Computed values

Within r²SCAN, the (10-14) facet of ScHfN<sub>2</sub> (R-3m) (slab: large) is found to have an adsorption energy of F by r2SCAN of -2.432 eV.
Within r²SCAN, the (021) facet of Cu<sub>3</sub>Al (Pmmn) (slab: large) is found to have an adsorption energy of F by r2SCAN of -1.321 eV.
Within r²SCAN, the (211) facet of A15 Nb<sub>3</sub>Ge (Pm-3n) is found to have an adsorption energy of F by r2SCAN of -2.242 eV.
The (102) surface of MnCoAl2 (P4/mmm) was studied in r²SCAN, where its adsorption energy of F by r2SCAN equals -1.567 eV.